First-principles data

| Formula | Space group | Case | Method | Remark | Result |
|---|---|---|---|---|---|
| CoSi | P2_13, #198 | phosphorus dopant on a silicon site | r2SCAN | not checked against measurements | formation energy relative to that of P's most stable site (extreme Co-rich limit, where a native defect costs no energy) 0.00 eV; formation energy relative to that of P's most stable site (extreme Si-rich limit, where a native defect costs no energy) 0.00 eV; formation energy relative to that of P's most stable site (chemical potentials midway between their two extremes) 0.00 eV |
| Al3Sc | Pm-3m, #221 | substitutional P (P_Sc) in the off-centre configuration | r2SCAN | not checked against measurements | formation energy relative to that of P's most stable site (extreme Al-rich limit, where a native defect costs no energy) 0.03 eV; formation energy relative to that of P's most stable site (extreme Sc-rich limit, where a native defect costs no energy) 3.49 eV; formation energy relative to that of P's most stable site (chemical potentials midway between their two extremes) 1.76 eV |
| NiSi2 | Fm-3m | P on Ni's site | RPBE | not checked against measurements; the real crystal may never be dilute in its defects | formation energy relative to that of P's most stable site (extreme Ni-rich limit, where a native defect costs no energy) 1.89 eV; formation energy relative to that of P's most stable site (extreme Si-rich limit, where a native defect costs no energy) 0.00 eV; formation energy relative to that of P's most stable site (chemical potentials midway between their two extremes) 0.91 eV |
| NiAl | Pm-3m, #221 | phosphorus dopant on an aluminum site | r2SCAN | not checked against measurements | formation energy relative to that of P's most stable site (extreme Ni-rich limit, where a native defect costs no energy) 0.00 eV; formation energy relative to that of P's most stable site (extreme Al-rich limit, where a native defect costs no energy) 0.00 eV; formation energy relative to that of P's most stable site (chemical potentials midway between their two extremes) 0.00 eV |
| Mo3Si | Pm-3n, #223 | interstitial phosphorus | r2SCAN | not checked against measurements; a host atom left its site as it relaxed | formation energy relative to that of P's most stable site (extreme Mo-rich limit, where a native defect costs no energy) 6.99 eV; formation energy relative to that of P's most stable site (extreme Si-rich limit, where a native defect costs no energy) 4.66 eV; formation energy relative to that of P's most stable site (chemical potentials midway between their two extremes) 5.53 eV |
| WSi2 | I4/mmm, #139 | interstitial phosphorus | r2SCAN | not checked against measurements; a host atom left its site as it relaxed; may not be converged with the cell's size | formation energy relative to that of P's most stable site (extreme W-rich limit, where a native defect costs no energy) 7.74 eV; formation energy relative to that of P's most stable site (extreme Si-rich limit, where a native defect costs no energy) 4.99 eV; formation energy relative to that of P's most stable site (chemical potentials midway between their two extremes) 6.37 eV |